First-principles data

r²SCAN run on GaIr4Y4 (C2/m), neutral antisite Ga on the Ir sublattice (9-fold site), 27-site supercell finished: mean outward NN displacement Δr around the defect = 0.035 angstrom, maximum host-atom displacement = 0.095 angstrom
r2SCAN+rVV10 run on CrO4Ru (Cmmm), (010) surface, film 9.6 angstroms in thickness (remark: doubtful) finished: magnetic moment per atom = 0.50 μB per atom
TM run on Al3Au2Hf2IrZr (Amm2) finished: computed electronic band gap = 0.00 eV
PBEsol run on PtSiY2 (Amm2), (010) surface, film 7.9 angstroms in thickness finished: WF = 3.40 eV
PBEsol run on AsSc5Se4 (Immm), neutral missing Sc atom (site 2 of 3), 30-atom supercell, referenced to the pure elements finished: defect formation energy = 0.76 eV
PET-MAD-S 1.6+D3(BJ) (machine-learned potential) run on Mo2SSeTe2 (Cm), isolated sheet, 4-layer slab finished: cleavage energy = 0.51 J m-2
BEEF-vdW run on Al3InSb4 (I-42m), neutral Li in an interstitial position, 32-atom supercell, referenced to the pure elements (remark: doubtful: it includes the strain energy of another functional's geometry) finished: defect formation energy = 0.43 eV
HSE06 run on Ac2MgO4 (I4/mmm), (100) surface, film 9.8 angstroms in thickness finished: average nearest-neighbor distance = 2.178 angstrom, distance between the top and bottom atomic planes of the slab = 8.421 angstrom, shortest interatomic distance = 1.972 angstrom
PBEsol run on As3PPd4Sr2 (P-4m2), neutral antisite Pd on the As sublattice (4-fold site), 40-atom supercell, referenced to the pure elements finished: defect formation energy = 1.27 eV
r2SCAN+rVV10 run on InPd4Sc2Zn (R-3m) finished: density of states within about 0.2 eV of the Fermi energy = 0.506 states/eV per atom
r2SCAN+rVV10 run on La5PSe4 (I4/mmm) finished: density of states within about 0.2 eV of the Fermi energy = 0.479 states/eV per atom
PBEsol run on Fe4RhTi5 (P4/mmm), (110) surface, film 6.2 angstroms in thickness (remark: doubtful) finished: spin polarization near the Fermi level = -27.74 %